Calculations on a (010) slab of Mg2Cd2S3Se in Cm (8.2 Å thick layer) with DFT-HSE06 yield a specific surface energy of 0.4 J/m^2.
With r2SCAN+rVV10, we obtain for a (100) slab of TaCo2Al5 in I4/mmm (3.9 Å thick layer) a specific surface energy of 2.4 J/m^2.
Calculations on a (100) slab of Ca2ZrO4 in Pbam (14.2 Å thick layer) with rVV10 (remark: doubtful: it includes the strain energy of another functional's geometry) yield a specific surface energy of 1.7 J/m^2.
Calculations on a (11-20) slab of AuInSb in P3m1 (12.2 Å thick layer) with PET-OMAD-S (machine-learned potential) yield a specific surface energy of 0.5 J/m^2.